DFT results

* θ-aluminium oxide (#12), N substituting for O, O site, CN = 4 (Al), d$_{avg}$ = 1.93 Å, M = 1 μB (q = 0), 0 μB (q = -1), metastable at q = 0: r2SCAN (remark: from an extrapolated curve; such values missed their lab check) relaxation energy in charge state 0, from the equilibrium geometry of charge state -1 1.23 eV, HR factor, q = 0, starting at the q = -1 geometry 20
* sinoite (disilicon dinitride oxide), O-on-N antisite defect, spin magnetic moments of 1 and 0 μB in charge states 0 and -1, respectively, metastable in charge state -1: HSE06 (remark: one charge is never the lowest (negative U); such values missed their lab check) relaxation energy in charge state 0, from the equilibrium geometry of charge state -1 1.46 eV, HR factor, q = 0, starting at the q = -1 geometry 27, effective vibrational energy ħΩ of the charge 0 state along the 0/-1 configuration coordinate 48 meV, relaxation energy in charge state -1, from the equilibrium geometry of charge state 0 1.50 eV, HR factor, q = -1, starting at the q = 0 geometry 26, effective vibrational energy ħΩ of the charge -1 state along the 0/-1 configuration coordinate 52 meV
* 4H-carborundum, C vacancy next to N substituting for C, at the h site of C and the k site of C, spin moment 1 μB in charge state 0 and 0 μB in charge state -1: r2SCAN (remark: such values missed their lab check) relaxation energy in charge state 0, from the equilibrium geometry of charge state -1 0.45 eV, HR factor, q = 0, starting at the q = -1 geometry 8.8, effective vibrational energy ħΩ of the charge 0 state along the 0/-1 configuration coordinate 45 meV, relaxation energy in charge state -1, from the equilibrium geometry of charge state 0 0.50 eV, HR factor, q = -1, starting at the q = 0 geometry 8.8, effective vibrational energy ħΩ of the charge -1 state along the 0/-1 configuration coordinate 51 meV
* polar orthorhombic hafnium dioxide (#29), La substituting for Hf, total magnetization (μB): 1 for q = 0, 0 for q = -1: HSE06 (remark: the same atoms are lower as another defect; from an extrapolated curve; such values missed their lab check) relaxation energy in charge state 0, from the equilibrium geometry of charge state -1 1.06 eV, HR factor, q = 0, starting at the q = -1 geometry 31